Computed values

Rh, (311)-oriented film, around 11 angstroms thick, outermost rhodium swapped out for cobalt by RPBE → work function 4.03 eV